DFT results

CHGNet 0.3.0 (machine-learned potential) predicts that B6As5Sb (Cm) (ε_biax = -2% in the (001) plane) has a volume of 14.6 Å³/atom. SevenNet-l3i5 (machine-learned potential) predicts that the Ti-Ir compound TiIr5 (F-43m) has a volume of 15.8 Å³/atom. PET-MAD-S 1.6 (machine-learned potential) gives HfTi4N (hafnium titanium nitride) (C2/c) (ε_biax = +3.6% in the (010) plane) an energy relative to the unstrained cell of 28.04 meV/atom and a mean in-plane stress, positive in tension of 7.515 GPa. PET-OMat-S (machine-learned potential) gives AgMnZnAsTe4 (I-4) an elastic constant C44 of 3.54 GPa, a Poisson's ratio (Hill average) of 0.418, a longitudinal speed of sound in a polycrystal of 3.009 km/s, a transverse speed of sound in a polycrystal of 1.129 km/s and an elastic Debye temperature of 119.8 K.